| crystal | method | Rh-I separation at the saddle point for the dissociating bond [Å] | transition-state imaginary-mode wavenumber with immobile slab atoms, sign dropped [cm^-1] | Bader charge on the adsorbate in the transition state (net) [e] | ZPE correction to the forward barrier [eV] |
|---|---|---|---|---|---|
| the reaction RhI* → Rh* + I* on Al/Rh-terminated RhAl(110) | rev-vdW-DF2 | 3.54 | 29 | -1.35 | -0.01 |